Computed values

With r²SCAN, we obtain for substitutional Cr on the Ir site at the (111) intrinsic stacking fault in cubic iridium (Ir) [Fm-3m] a m_Cr at the fault-plane nearest site of 2.28 Bohr magnetons and a μ(Cr) far from the fault of 2.22 Bohr magnetons.